Compound & Space group & Theory & Remark & Formation energy referenced to the Cm phases of Si2GeSn and Si2CSn [meV atom⁻¹] \\
\hline
Si6GeC2Sn3 & Cm & PBEsol & doubtful: the cell and its end members may not have kept one structure & 88.08 \\